{"compound": "Cl substituting for one Si atom at a depth of 0.6 Å in Co/Si-terminated CoSi(100)", "system": "Cl relaxes off the site", "method": "BEEF-vdW on rescaled rev-vdW-DF2 geometries", "remark": "the same calculation in rev-vdW-DF2 missed its lab check on pure metals; the clean slab may be magnetic", "substitution energy of Cl for Si (Cl referenced to gas-phase HCl minus ½ H2, Si to solid Si) [eV]": 1.30}
{"compound": "a single Pd adatom on bare monoclinic HfO2(-111)", "system": "unreacted with the surface", "method": "HSE06+D3(BJ)//r2SCAN+rVV10", "remark": "the same calculation in r2SCAN+rVV10 missed its lab check", "adatom adsorption energy vs. free atom, sign chosen so that positive means bound [eV]": 1.91}
{"compound": "(100)-oriented Si slab with a 2×1 reconstruction and every dimer atom singly terminated by F", "system": "recoil ejection of SiF from the surface, kick along the outward normal to the group SiF as a whole, which has 3 Si-Si bonds to the surface and whose Si lies 1.51 Å below the highest atom, 1.18 nm² cell at 0 K", "method": "r2SCAN molecular dynamics", "remark": "not checked against measurements", "estimated residual outward kinetic energy of SiF after escape, for a recoil energy of 8.553 eV [eV]": 0.39, "estimated residual outward kinetic energy of SiF after escape, for a recoil energy of 9.023 eV [eV]": 0.67}
{"compound": "Pt(111) with 0.9 F per nm² on its terrace", "system": "etch step *PtF4 + *F → PtF5(g) (the Pt is an adatom, and takes F from the terrace), 1.07 nm² cell", "method": "rev-vdW-DF2//r2SCAN+rVV10", "remark": "not checked against measurements; its electronic state is in doubt", "transition-state energy relative to the initial state of the path [eV]": 0.88, "reverse barrier from the adsorbed products [eV]": 0.53}
{"compound": "reaction AlCpI* → AlI* + (Cp)* on Al/Ni-terminated NiAl(110)", "method": "r2SCAN+rVV10//rev-vdW-DF2", "remark": "the same calculation in rev-vdW-DF2 missed its lab check; the saddle has no imaginary mode on a rigid slab", "forward barrier E_a,fwd, referenced to the adsorbed reactant [eV]": 0.52}
{"compound": "Si3N4 (amorphous, surface NH2: 4.3 nm⁻², surface NH: 4.3 nm⁻²)", "system": "etch step (*N)3SiF + HF(g) + NH3(g) → (*N)2SiF2 + *NH + NH3(g) (HF breaking the Si-N back bond, with NH3 as the proton's relay), at the Si that starts bonded to F at 1.60, N at 1.73, N at 1.76 and N at 1.78 Å, whose 1.73 Å bond breaks, 1.16 nm² cell", "method": "HSE06-D3(BJ)//r2SCAN+rVV10", "remark": "one patch of a glass that a learned potential made; one site of one small amorphous model; the surface is metastable, as it has a lower form", "theoretical band gap of the thin slab before the reaction step, including surface states [eV]": 4.56, "energy of the highest occupied state of the initial slab, referenced to vacuum [eV]": -5.57, "slab conduction band minimum (CBM) including surface states, relative to vacuum, before reaction [eV]": -1.00}
{"compound": "TiSi2", "space_group": "Fddd, #70", "system": "Ru replacing Ti (Ru(Ti)), rich limits set by the pure elements or spontaneous vacancies, ignoring other compounds", "method": "DFT (r2SCAN)", "remark": "not checked against measurements", "heat of solution of bulk ruthenium at the Ti-rich limit [eV]": 0.40, "heat of solution of bulk ruthenium at the Si-rich limit [eV]": -1.19}
{"compound": "amorphous Al2O3 with 7.2 OH per nm²", "system": "reaction O-H* + MoCl5 → O-MoCl4* + HCl at a full inhibitor layer of 1,3-diisopropylimidazol-2-ylidene (bound by IiPr → IiPr*; 0.9 per nm²), 1.11 nm² cell", "method": "r2SCAN+rVV10", "remark": "not checked against measurements; one patch of a glass that a learned potential made; the slab has a lower form", "transition-state energy referenced to the reactants at infinite separation [eV]": -1.48, "surface reaction barrier starting from the adsorbed state [eV]": 0.59, "increase in TS energy caused by the inhibitor, relative to the uninhibited surface, each at its best site [eV]": -0.17, "final-state energy with products adsorbed, relative to reactants at infinite separation [eV]": -2.39, "reaction energy from the separated reactants to the separated products [eV]": -1.98}
{"compound": "rutile GeO2", "system": "Cr interstitial defect (Cr(i))", "method": "DFT (r2SCAN)", "nearest-neighbour Cr–O distance, charge state +3 [Å]": 1.85, "nearest-neighbour Cr–O distance, charge state +2 [Å]": 1.86}
{"compound": "c-BN", "system": "interstitial F (F(i)) diffusion, path: the lowest for long-range travel, charge -1", "method": "DFT (r2SCAN)", "remark": "depends on the cell's size; not checked against measurements", "barrier height for migration [eV]": 1.23, "migration volume (positive if pressure raises the barrier) [Å^3]": 2.0, "rate of change of the diffusion barrier with equibiaxial tensile strain in the (001) plane, lowest value over orientations [meV/%]": -91, "dE_m/dε for in-plane biaxial strain, (001) plane (ε > 0 in tension, max. over orientations) [meV/%]": -68, "lower limit over orientations of the slope of hopping barrier versus tensile strain, uniaxial loading along [110] [meV/%]": -287, "(∂E_m/∂ε)_max over orientations, uniaxial stress along [110], tension positive [meV/%]": 196}
{"compound": "Hacac adsorbed on Si-terminated PtSi(011) (axes b < a < c)", "system": "Hacac: acetylacetone (enol)", "method": "r2SCAN+rVV10//rev-vdW-DF2", "remark": "the same calculation in rev-vdW-DF2 missed its lab check on binding energies", "harmonic Gibbs free energy of adsorption at 10 Pa and 200 °C [eV]": -0.94, "harmonic Gibbs free energy of adsorption at 10 Pa and 300 °C [eV]": -0.65, "harmonic Gibbs free energy of adsorption at 10 Pa and 400 °C [eV]": -0.36}
{"compound": "RuSi(110) (CsCl type, Ru/Si-terminated): cyclo[C(CH2CH3)(SiH2)CHCHCHCH]* → cyclo[C(CH2CH3)(SiH)CHCHCHCH]* + H*", "method": "harmonic transition-state theory on rev-vdW-DF2", "remark": "this method missed its lab check on barriers", "log10(k_f/s⁻¹) at 200 °C": 8.7, "log10(k_f/s⁻¹) at 300 °C": 9.6, "log10(k_f/s⁻¹) at 400 °C": 10.2, "log10 of the backward rate constant in site⁻¹ s⁻¹ at 300 °C and unit coverages": 10.4}
{"compound": "a-GaZnO (Ga:Zn = 1:5)", "system": "Zn atom (bonded to 4 O; 3.53 Å from the defect) at an O vacancy holding one H (charge -1; as H on metal; the missing O was bonded to 4 Zn; nearest metals Zn at 1.7 Å, Zn at 2.1 Å, Zn at 2.2 Å, Zn at 2.7 Å and Ga at 3.1 Å)", "method": "HSE06 on r2SCAN geometries", "remark": "such values missed their lab check; a learned potential made the glass; it may ionize in a larger cell; metals trap two of the electrons, and in HSE06 such forms are almost never as stable as charge +1", "⁶⁷Zn quadrupole coupling C_Q (eQV_zz/h) [MHz]": -22.0}
{"compound": "gaseous MnBr(CO)", "system": "name: bromo(carbonyl)manganese", "method": "B2GP-PLYP-D3(BJ)//ωB97X-D3(BJ)", "remark": "not checked against measurements; spin-contaminated; the ion may have a lower form", "AEA [eV]": 1.11, "anion VDE [eV]": 1.39}
{"compound": "gas-phase reaction Fe(tfac)3 → Fe(tfac)2 + tfac", "system": "tfac: trifluoroacetylacetonato", "method": "ωB97M-V//PBE0-D3(BJ)", "remark": "not checked against measurements; a ground state's spin is unsure", "bond strength as the dissociation enthalpy at T = 298 K [kJ/mol]": 210.8, "reaction Gibbs energy, Δ_rG, at T = 298 K and p = 1 bar [kJ/mol]": 149, "reaction Gibbs energy, Δ_rG, at T = 500 K and p = 1 bar [kJ/mol]": 104, "reaction Gibbs energy, Δ_rG, at T = 700 K and p = 1 bar [kJ/mol]": 59}
{"compound": "gas-phase dissociation PH2(NHtBu) → PH(NHtBu) + H", "method": "r2SCAN-D4//ωB97X-D3(BJ)", "remark": "not checked against measurements", "D_0 [eV]": 3.03}
{"compound": "gas-phase BH⁺ production via e⁻ + BH(CO) → BH⁺ + CO + 2e⁻", "method": "PBE0-D3(BJ)//ωB97X-D3(BJ)", "remark": "not checked against measurements", "thermochemical threshold E_th(0 K) [eV]": 12.13}
{"compound": "nitrogen-on-oxygen substitutional defect in InGaZnO4 (amorphous)", "system": "at an O site originally bonded to Ga at 1.81 Å, Zn at 2.00 Å, In at 2.10 Å", "method": "DD-PBE0", "remark": "a learned potential made the glass; not checked against measurements, and a related check on crystals missed; one site in one model", "E_CBM - E(+1/−1) [eV]": 1.09, "E(+1/−1) - E_VBM [eV]": 2.20}
{"compound": "the gas-phase reaction Ti(NH2)(NMe2)3 → Ti(NH2)(NMe2)2 + NMe2", "method": "a collision-limit estimate on CCSD(T)//PBE0-D3(BJ)", "remark": "not checked against measurements", "log10 of an upper bound on the high-pressure rate constant in s⁻¹ at 200 °C": -18.1, "log10 of an upper bound on the high-pressure rate constant in s⁻¹ at 300 °C": -11.5, "log10 of an upper bound on the high-pressure rate constant in s⁻¹ at 400 °C": -6.8}
{"compound": "NiSi (MnP-type), (110) twin boundary, Cu on Si site", "system": "substituting for Si 1.9 Å from the boundary plane, one solute atom per 0.68 nm²", "method": "DFT (r2SCAN)", "remark": "not checked against measurements", "segregation energy from substitutional solution in the NiSi bulk (negative when the solute is bound) [eV]": -0.20}
{"compound": "gas-phase reaction ZnMeBr → ZnMe + Br", "method": "PBE0-D3(BJ)", "bond strength as the dissociation enthalpy at T = 298 K [kJ/mol]": 395.8, "entropy change of the reaction at 298 K and 1 bar [J/(mol K)]": 129}
{"compound": "Ti2AlC", "space_group": "P63/mmc, #194", "system": "interstitial H (H(i)) diffusion, at the highest saddle for diffusion within the (001) plane, H next to 1 Al and 2 Ti", "method": "DFT (r2SCAN)", "QTAIM atomic charge q(H) [e]": -0.92, "V_Bader(H) [Å^3]": 7.2}
{"compound": "Hf2Pt3", "space_group": "I4/mmm, #139", "system": "r2SCAN structure", "method": "LAK + Boltzmann transport with a constant relaxation time", "remark": "the same calculation in r2SCAN missed its lab check on Hall coefficients for a constant mean free path; the lattice has imaginary phonons at 295 K in one or more functionals; a component's sign depends on the scattering that is assumed", "ordinary Hall coefficient for B ∥ a and ω_cτ ≪ 1 at 295 K (R_H < 0 for electrons) [×10⁻¹⁰ m³/C]": 0.769, "low-field ordinary Hall coeff. (295 K, B ∥ c, n-type negative) [×10⁻¹⁰ m³/C]": 0.100, "ordinary Hall effect (OHE) coefficient averaged over orientations at 295 K (weak field, negative for electrons) [×10⁻¹⁰ m³/C]": 0.546}
{"compound": "cubic diamond (C)", "system": "substitutional O atom (O(C)), charge -1, 1 unpaired electron, no free-carrier scattering, 1e20 defects/cm³", "method": "PBEsol (partly with r2SCAN force constants) + T-matrix and Boltzmann transport", "remark": "the same calculation in r2SCAN missed its lab check on dopants that give free carriers; leaves out scattering by the defect's spin or reorientation; rough, as its spin state depends on the k-points", "κ_L at 200 K [W m-1 K-1]": 1310, "κ_L at 400 K [W m-1 K-1]": 522, "κ_L at 600 K [W m-1 K-1]": 428}
{"compound": "a-InGaZnO (In:Ga:Zn = 3:1:2)", "system": "Zn atom (bonded to 5 O; 3.41 Å from the defect) at interstitial H (charge -1; as a hydroxyl; nearest metals Zn at 2.3 Å, Zn at 2.5 Å, In at 2.6 Å, In at 2.6 Å and In at 2.9 Å)", "method": "HSE06 on r2SCAN geometries", "remark": "such values missed their lab check; a learned potential made the glass; it may ionize in a larger cell; metals trap two of the electrons, and in HSE06 such forms are almost never as stable as charge +1", "⁶⁷Zn quadrupole coupling C_Q (eQV_zz/h) [MHz]": -23.5}
{"compound": "the gas-phase dissociation Rh(NH3)⁺ → Rh + NH3⁺", "method": "ωB97M-V//ωB97X-D3(BJ)", "remark": "not checked against measurements; a ground state's spin is unsure; an atom's spin-orbit lowering may be too small", "D(0 K) [eV]": 5.16}
{"compound": "α-cristobalite SiO2(101) with 4.9 single silanols per nm²", "system": "etch step (*O)3Si(CH3) + H2O(g) → (*O)2Si(CH3)(OH) + *OH (H2O breaking the Si-O back bond), 1.63 nm² cell", "method": "r2SCAN+rVV10", "newly formed Si–O bond distance in the product state [Å]": 1.67, "newly formed O–H bond distance in the product state [Å]": 0.97}
{"compound": "loss of CO from TiF4(CO) to give TiF4 in the gas phase", "method": "B2GP-PLYP-D3(BJ)//ωB97X-D3(BJ)", "remark": "not checked against measurements", "D_0 [eV]": 0.15}
{"compound": "single Mo adatom on W(110) with 0.25 ML Co substituted into the top layer", "method": "transition-state theory on RPBE with PBEsol's prefactor", "remark": "not checked against measurements; the added element's arrangement is assumed", "single-path hopping rate in the most favourable direction at 25 °C [s⁻¹]": 5.4e-07, "single-path hopping rate in the most favourable direction at 100 °C [s⁻¹]": 0.0032, "single-path hopping rate in the most favourable direction at 250 °C [s⁻¹]": 63, "single-path hopping rate in the most favourable direction at 400 °C [s⁻¹]": 15000}
{"compound": "Ca-doped polar orthorhombic (Pca2_1) ZrO2 with Ca on 3.12% of cation sites, compensating vacancies on 1.56% and uncompensated vacancies on 1.56% of the O sites", "system": "stress-free, one quasi-random Zr31CaO62 cell, lowest unconstrained path found for polarization reversal in 32 formula units", "method": "DFT (r2SCAN)", "remark": "not checked against measurements; a path that begins at a vacancy wasn't tried", "ferroelectric switching barrier [meV per formula unit]": 30.6}
{"compound": "Ir", "space_group": "Fm-3m", "system": "Ag migration by the vacancy mechanism, on Ir's site, paired with a vacancy of Ir", "method": "DFT (r2SCAN)", "net Bader charge of the Ag atom in the transition state [e]": 0.20, "μ(Ag) at the transition state [μ_B]": 0.0, "V_rel (saddle point) [Å^3]": 0.6, "closest Ag-Ir contact in the saddle-point configuration [Å]": 2.71}
{"compound": "gas-phase electron-impact dissociative ionization e + InClBr → InBr⁺ + Cl + 2e", "method": "r2SCAN-D4//ωB97X-D3(BJ)", "remark": "not checked against measurements", "thermochemical threshold E_th(0 K) [eV]": 11.27}